Computed values

| formula | symmetry | system | method | remark | result |
|---|---|---|---|---|---|
| AlSc | Pm-3m | Ir diffusion by exchange with a vacancy, Sc-site substitutional–vacancy pair, vacancy also on the Sc site | RPBE on r²SCAN geometries | not checked against measurements; activation energies built on it missed their lab check | migration energy for three-dimensional diffusion 1.15 eV; maximum saddle-point energy of the dopant-moving jumps, with the lowest dopant–vacancy pair as zero 1.15 eV |
| bare Pt(111) surface | - | C atom (in C2H5; bonded to 2 H and C, and to Pt of the surface; one of 2 alike) of the adsorbed product of the step ZnEt* → Zn* + Et* (earlier: ZnEt2 dissociates at its bond to Et), surface concentration Γ = 0.94 nm⁻² | r²SCAN+rVV10 | the program warned about the relaxation's electronic state; the product may have lower forms | C-H bond distance 1.09 Å; interatomic distance between bonded C atoms 1.51 Å; interatomic distance of the C-Pt bond (adsorbate to substrate) 2.07 Å; perpendicular height above the outermost heavy atom of the adsorbate-free substrate 2.3 Å |
| Si-O bond hydrolysis in Si(OH)3-OPO(OH)2 (cluster model of phosphosilicate glass) in water with NH3 assistance | - | 3 additional explicit H₂O, etchant at 1 mol L⁻¹, associative reaction path | ωB97M-V/SMD//B3LYP-D4 | this method missed its lab check; in ωB97M-V/SMD it lies below a neighboring minimum, so is no barrier from that side | Gibbs free energy of TS2 (Si–O bond cleavage) relative to the separated reactants at 25 °C -19.8 kJ mol⁻¹ |
| pristine W(110) | - | band of the C-C stretch of CH bonded to two C and W (mixed with the bend of CH bonded to two C and W; bend of CH bonded to two C and two W; the 3rd highest in wavenumber of 3 such; one mode per cell) at the reacting site after the step aniline → NHPh* + H* (aniline dissociates at a bond to H), computational cell 1.1 nm² in area | DFT-PBEsol | not checked against measurements; the product may have lower forms | IR intensity per cell with the field normal to the surface 1.2 km/mol |
| the gas-phase dissociative electron attachment e⁻ + Ti(OMe)4(SMe2) → Ti(OMe)3(SMe2)⁻ (as loosely held pieces) + OCH3 | - | - | PBE0-D3(BJ)//ωB97X-D3(BJ) | not checked against measurements | thermodynamic threshold (T = 0 K) 3.87 eV |
| near-interface Ga-O bond (regular, non-defective) in the Al2O3/GaN(0001) stack | - | 0.1 Å into the amorphous Al2O3 from interface 1, the Ga face, (0001), of GaN against Al2O3, total charge 0, reaction: among the atoms of Ga-O + HF, a step that breaks Ga-O, Al-F, O-H and Al-F and forms Ga-F, O-H, O-Al and O-Al | DFT-r2SCAN | one path at one site in one model; not checked against measurements | energy of the reaction-path starting point relative to the neutral site and HF at infinite separation -1.07 eV; relative energy of the final state (zero: separated neutral site and HF gas molecule) 0.25 eV |
| α-cristobalite SiO2(101) with 4.9 single silanols per nm² | - | band of the antisymmetric Ir-C stretch of CH bonded to two C and Ir (mixed with the skeletal bend at CH bonded to two C and Ir; rock of CH2 bonded to two C; the higher in wavenumber of 2 such; 2 modes per cell) at the reacting site after the step O-H* + Ir(EtCp)(cod) → O-Ir(cod)* + EtCpH (cod = 1,5-cyclooctadiene), 1.6 nm² cell | rev-vdW-DF2 | the product may have lower forms | average length of the bonds undergoing the stretching vibration 2.080 Å |
| rhodium interstitial in amorphous Hf2Si2O5N2 | - | in the 0 charge state, mean over the most stable site of each cell | r²SCAN+rVV10 on r²SCAN geometries | not checked against measurements; a learned potential made the glass | E_sol (ref. bulk Rh) 1.94 eV; E_sol (ref. free Rh atom) -3.85 eV |
| CoSi | P213 | randomly placed B atoms on Si sites, 12.0 per 100 lattice sites, or 24% of the Si sites, begun with parallel moments | r²SCAN on PBEsol geometries | this functional tends to overestimate metals' moments | site-averaged absolute magnetic moment 0.18 μB; highest absolute value of the atom-resolved magnetic moments mi 0.91 μB |
| amorphous In-Ga-Zn oxide (In:Ga:Zn = 1:3:6) | - | 13 non-hydroxyl O atoms (those within 4 Å of the defect) at interstitial H (charge +1; as a hydroxyl; nearest metals Zn at 2.2 Å, Zn at 2.4 Å, Ga at 2.4 Å, In at 2.7 Å and Zn at 2.8 Å) | DFT-r2SCAN | not checked against measurements; a learned potential made the glass; without the cell's charged background, about 0.2 eV higher per unit of positive charge | mean O 1s binding energy shift in the initial-state approximation, relative to the same atoms without the defect 0.13 eV |
| F-43m CdTe containing 4.5×10²⁰ cm⁻³ of Br_Te defects (3.12% of Te sites) | - | periodically repeated neutral impurities, r2SCAN+rVV10 lattice of the pure host | DFT-r2SCAN | not checked against measurements; rough, as the carriers share unlike valleys | average linear lattice expansion if the cell were free to relax 0.166 %; linear lattice strain per unit dopant concentration 3.68 Å3; calculated ΔEg from dopant-induced strain only -0.016 eV |
| Si2W | I4/mmm | Ca diffusion by exchange with a vacancy, substitutional on the Si site, paired with a Si vacancy, chemical potentials limited by the elemental phases or spontaneous vacancy formation, competing compounds neglected | DFT-r2SCAN | this method missed its lab check; may not be converged with the cell's size; diffusion in real samples may be far faster | diffusion activation energy at the equilibrium vacancy concentration under W-rich conditions 2.07 eV; diffusion activation energy at the equilibrium vacancy concentration under Si-rich conditions 2.54 eV |
| a-La2Hf2O7 | - | reaction Hf-O + HF → Hf-F + H-O of one molecule with one Hf-O bond, at one 2.03 Å bond picked for a low transition state, with the attacked Hf bonded to 6 O, and the leaving O to 1 Hf and 3 La at angles of 87°, 95° and 96° to the bond, in the product | r²SCAN+rVV10 | a learned potential made the glass; other bonds change too; the molecule falls apart with no barrier; the attacked bond doesn't fully break | internuclear distance r between the attacked hafnium and the leaving oxygen 2.38 Å; separation between the Hf under attack and the incoming molecule's F 2.26 Å; separation between the incoming molecule's F and the transferred H 2.15 Å; distance d(O–H) between the leaving and transferred atoms 0.97 Å |
| α-Al2O3 | R-3c | F interstitial (F_{i}), defect charge +1, concentration 1e20 cm⁻³, carrier-phonon scattering not included | PBEsol (partly with r²SCAN force constants) + T-matrix and Boltzmann transport | the same calculation in r2SCAN missed its lab check on dopants that give free carriers; the defect's scattering is probably a little low | average inverse phonon lifetime due to defects at 2 THz 2.6 ns⁻¹; average inverse phonon lifetime due to defects at 3 THz 21 ns⁻¹; average inverse phonon lifetime due to defects at 4 THz 190 ns⁻¹; average inverse phonon lifetime due to defects at 6 THz 140 ns⁻¹; average inverse phonon lifetime due to defects at 8 THz 120 ns⁻¹; average inverse phonon lifetime due to defects at 12 THz 140 ns⁻¹ |
| amorphous Hf2Si2O5N2 | - | reaction Hf-O + NH3 → Hf-NH2 + H-O of one molecule with one Hf-O bond, at one 1.96 Å bond picked for a low product, with the attacked Hf bonded to 6 O, and the leaving O to 2 Hf at an angle of 147° to the bond | rev-vdW-DF2 on r²SCAN+rVV10 geometries | the same calculation in r2SCAN+rVV10 missed its lab check on reaction energies; a learned potential made the glass; other bonds change too; the search is unsure in glasses with a metal; the attacked bond doesn't fully break | energy of reaction from the separated gas molecule and glass, negative when energetically favored -1.41 eV |
| 2H-WS2 (space group P63/mmc) with I replacing 2.08% of the S atoms (7.7×10²⁰ cm⁻³) | - | bulk layered host, neutral dopants in periodic supercell geometry, lattice parameters held at undoped r2SCAN+rVV10 values, site sym. 3m | r²SCAN+rVV10 | not checked against measurements | average distance from I to its nearest neighbors 2.760 Å; distance of I from the ideal lattice position 0.42 Å; avg. NN bond length of the replaced host atom (undoped) 2.409 Å |
| thermal ALD of NiSi on Ni/Si-terminated NiSi(010) (axes b < a < c) from Ni(EtCp)2, then SiH2Cl2 | - | doses: 10 Pa for 2 s then 100 Pa for 10 s, with 5 s purges | a mean-field microkinetic model on r²SCAN+rVV10//rev-vdW-DF2 (worse than guessing on published processes) | this model missed its lab check; growth from the precursor alone may be false; the model has no sink for the precursor's carbon, so any that stays limits growth; some by-products' volatility is assumed; no growth of NiSi; that may be false, as this functional puts deposition too far uphill | net growth per cycle (GPC) of Ni at 100 °C 0.00 atoms/nm²; net growth per cycle (GPC) of Si at 100 °C 0.015 atoms/nm² |
| tetragonal O3SrTi | I4/mcm | substitutional Ag on the Ti site (Ag_{Ti}), charge 0, spin 1/2, about C1 symmetry, nucleus: O with 1 Ti at 1.87 Å, 1 Ag at 2.10 Å and 3 Sr at 2.57 to 2.78 Å, 2.1 Å from the atom with the most spin | r²SCAN on HSE06 geometries | this charge is never the stable one; some of the distortion may be the host's own | eQV_zz/h at the ¹⁷O nucleus -4.77 MHz; Voronoi spin population of the atom 0.203 electrons |
| single Ta atom adsorbed at the B step edge (triangular microfacet) of Hf(0001) | - | - | DFT-PBEsol | the same calculation in r2SCAN+rVV10 missed its lab check on metal adatoms; the adatom is metastable, as it's lower once it enters or rearranges the surface | adsorption energy of the adatom attached to the step from the lower terrace, free-atom reference (negative = bound) -7.720 eV |
| HfO2 | Pca21 | Ta on Hf's site, charge -2, spin 1/2, about C1 symmetry, nucleus: O with 1 Ta at 2.06 Å and 2 Hf at 2.12 to 2.13 Å, 2.06 Å from the atom with the most spin | r²SCAN on HSE06 geometries | this charge is never the stable one; the electron may be partly the host's own; in a test radical the isotropic part was over 25% off the all-electron value | ¹⁷O Fermi contact term -4.74 MHz; ¹⁷O anisotropic HFCC A_aniso (A∥ = A_iso + 2A_aniso) -3.88 MHz |
| interstitial H in amorphous In-Ga-Mg oxide (In:Ga:Mg = 1:1:1) | - | 154-atom sample no. 2, Fermi level at the conduction band minimum, against ½H2 | DFT-r2SCAN | a learned potential made the glass; not checked against measurements; includes a lasting rearrangement of the glass | defect formation energy at the lowest-energy site (q = -1, OH beside two trapped electrons) -0.02 eV |
| polar orthorhombic (Pca21) Hf0.5Zr0.5O2 with Y on 3.12% of the cation sites and H on 1.56% of the anion sites | - | stress-free, one Zr16Hf15YO63H SQS, homogeneous ferroelectric reversal, oxygen shifting across the cation planes via the Pbcm phase | DFT-r2SCAN | not checked against measurements | activation barrier for ferroelectric switching 157.5 meV per formula unit; end-point energy difference of the switching path (final minus initial) at fixed dopant arrangement 0.8 meV per formula unit; spontaneous polarization Ps (half the switched charge along c) 68.0 μC/cm² |
| nickel interstitial in amorphous SrTiO3 | - | EF = Eg/2 above the VBM | HSE06 on r²SCAN geometries | not checked against measurements; a learned potential made the glass | most stable charge state 2 e |
| 4H-SiC | P63mc | C on Si's site next to Ga on Si's site, 4H polytype, charge -1, on the Si site with 4 C at 1.89 to 1.90 Å and the Si site with 4 C at 1.88 to 1.89 Å, atom: C with 3 Si at 1.83 to 1.84 Å and 1 Ga at 1.98 Å, 2.0 Å from the defect | r²SCAN ΔSCF | such values missed their lab check | C 1s XPS chemical shift vs. the equivalent site in the defect-free crystal -1.05 eV; C 1s core-level binding energy shift relative to the average over C sites in the perfect crystal -1.03 eV; initial-state C 1s binding-energy shift with respect to the corresponding site in the pristine crystal -1.01 eV; final-state contribution to the C 1s core-level shift relative to the same site in the perfect crystal -0.04 eV |
| A-type La2O3 | - | Sr–H defect pair (Sr_{La}–H_{i}), charge -1, spin 1/2, about Cs symmetry, nucleus: O with 3 La at 2.32 to 2.41 Å, 1 Sr at 2.44 Å and 1 H at 2.47 Å, 2.47 Å from the atom with the most spin, mean of 2 alike | DFT-HSE06 | this charge is never the stable one | PAW-sphere p spin population of the atom 0.054 electrons |
| the reaction 1.362 W(s) + CO(g) → 0.02128 W17O47(s) + WC(s) | - | - | RPBE//rev-vdW-DF2 | not checked against measurements | ZPE-uncorrected reaction energy (electronic energies only) -2.03 eV; Gibbs reaction energy at 200 °C, all gases at 1 bar each -1.10 eV; Gibbs reaction energy at 300 °C, all gases at 1 bar each -0.91 eV; Gibbs reaction energy at 400 °C, all gases at 1 bar each -0.72 eV |
| diamond (C) | - | O–vacancy defect pair (O_{C}–Va_{C}), charge +1, spin 1/2, about Cs symmetry, nucleus: C with 4 C at 1.54 to 1.56 Å, 2.43 Å from the atom with the most spin, mean of 2 alike | r²SCAN on HSE06 geometries | may be spin-contaminated | Voronoi spin population of the atom 0.036 electrons |
| Langmuir–Hinshelwood step Ni(tmeda)Cl2* + Al* → Ni(tmeda)Cl* + AlCl* on Ni(111) | - | tmeda: tetramethylethylenediamine | rev-vdW-DF2 | this method missed its lab check; no saddle was found on the path; further bonds break past the saddle | activation energy along the proposed path, from separately adsorbed reactants 0.05 eV |
| 2×2 In adatom structure of clean InN(000-1) | - | reaction InCH3(g) → InCH3* (adsorption of a growth species), slab model with a 1.30 nm² lateral cell | RPBE//r²SCAN+rVV10 | not checked against measurements; a bond of the slab itself opens | adsorption energy E(surface + adsorbate) − E(surface) − E(free adsorbate) -2.53 eV |
| zinc-blende AsGa | F-43m | Co interstitial (Co_{i}), charge +1, spin 1, about Td symmetry, nucleus: As with 4 Ga at 2.47 to 2.49 Å and 1 Co at 2.83 Å, 2.83 Å from the atom with the most spin, mean of 6 alike | r²SCAN on HSE06 geometries | - | ⁷⁵As NQCC 34.2 MHz; Voronoi spin population of the atom 0.005 electrons |
| Cu | Fm-3m | random substitution of copper by platinum, 2.9 defects per 100 lattice sites | DFT-PBEsol | - | d_min(Pt–Pt) 2.66 Å; closest Pt···Cu contact 2.52 Å; d_min(Cu–Cu) 2.45 Å |
| BCl3 adsorbate on Ge(111) with a complete Ge–Cl termination layer | - | molecularly adsorbed at 0.80 per nm² | r²SCAN+rVV10 | not checked against measurements | Ead (negative values indicate attraction to the surface) -0.28 eV |